Simulation summary

compound; space group; theory; minimum optical phonon frequency ω_min at the Γ point (imaginary modes negative) [1/cm]
Pb2IrO3; Immm; HSEsol; -127.8